DFT results

Calculations on NbPd₁₄Sc (space group P4/mmm) with DFT-r2SCAN yield a Re(ε) at 633 nm of -7.1 and an imaginary part of the dielectric function at 633 nm of 29.
Calculations on Sr3CrN3 (space group P63/m) with DFT-r2SCAN yield a shear modulus G of 33.3 GPa, an E of 82.7 GPa, a Poisson's coefficient ν of 0.24, a density of 4.33 g cm⁻³, a bulk modulus B of 50.2 GPa and an A^U of 0.26.
With DFT-r2SCAN, we obtain for LaCoGa4 (space group Pmma) a CIELAB lightness of 81, a CIELAB a* of 1, a CIE b* of 4 and a CIELAB chroma C* of 4.
With DFT-r2SCAN, we obtain for CuS₂SeSnY (space group Cmcm) a density of 5.11 g cm⁻³.
Calculations on ScPt2In2 (space group Pmmn) with DFT-r2SCAN yield a width of the energy range where the principal components of Re ε differ in sign of 0.00 eV and an avg. Im ε_inter for λ from 800 to 2500 nm of 29.
With r²SCAN+rVV10, we obtain for Ag₂PSe₄Te (space group P1) an elastic constant C45 of -3.4 GPa, an elastic constant C46 of 0.2 GPa and an elastic constant C56 of -1.4 GPa.
With r²SCAN+rVV10, we obtain for recoil-free γ-ray resonance absorption by iridium-193 in Cl₆IrTl (space group R3̄m) an Ir IS vs. Ir metal of -1.57 mm/s.
Calculations on Rb2Mg3S4 (space group Ibam) with r²SCAN+rVV10 yield an electric field gradient V_zz at Rb of 1.75 ×10²¹ V/m², a Rb-site field-gradient asymmetry parameter of 0.85, an unsigned quadrupole coupling constant (QCC) of Rb of 5.65 MHz, a highest Rb NQR frequency of 3.15 MHz, an electric field gradient V_zz at S of -1.20 ×10²¹ V/m² and a S-site field-gradient asymmetry parameter of 0.39.
With DFT-HSE06, we obtain for BiCu3Co4O12 (space group Im-3) a calculated lowest direct bandgap of 1.87 eV, a calculated band-gap energy (incl. SOC) of 1.69 eV and a calculated lowest direct bandgap including spin-orbit interaction of 1.84 eV.
With DFT-r2SCAN, we obtain for AlCrS₆Sc₂ (space group R3) a local magnetic moment on Cr of 2.75 Bohr magnetons.
Calculations on Sm3IrO7 (space group Pm) with DFT-r2SCAN yield an electron effective mass along the b axis of 1.8 m₀, an electron effective mass m_e* at 2° to [101̄] of 12 m₀ and an electron effective mass m_e* at 3° to [101] of 24 m₀.
With DFT-r2SCAN, we obtain for CoNi₅Zn₄ (space group P4/mmm) a R(450 nm) of 52 %, a R(550 nm) of 61 %, a R(633 nm) of 65 % and a R(650 nm) of 66 %.
With r²SCAN+U, we obtain for UBrF2 (space group Cmcm) a ⟨q_Bader⟩(U) of 2.32 e, a ⟨q_Bader⟩(Br) of -0.70 e and a ⟨q_Bader⟩(F) of -0.81 e.
With r²SCAN+rVV10, we obtain for C₁₀H₅Cl₂NO₂ (space group P1̄) a shear modulus G of 6.4 GPa, an E of 16.7 GPa, a Poisson's coefficient ν of 0.30, a density of 1.82 g cm⁻³, a bulk modulus B of 12.7 GPa and an A^U of 3.0.
With DFT-r2SCAN, we obtain for Ga₅IrLaPt (space group Imm2) a 5d-projected electron count per Pt site in the occupied bands of 8.9, a mean energy of the filled platinum 5d states measured from the Fermi level of -4.16 eV, a 4s-projected electron count per Ga site in the occupied bands of 1.1, a mean energy of the filled gallium 4s states measured from the Fermi level of -6.85 eV, a 4p-projected electron count per Ga site in the occupied bands of 2.0 and a mean energy of the filled gallium 4p states measured from the Fermi level of -3.88 eV.
Calculations on Co₂O₁₀P₃ (space group P2₁/m) with r²SCAN+U yield an electron effective mass along the b axis of 1.7 m₀ and an electron effective mass at 2° from the a axis of 20 m₀.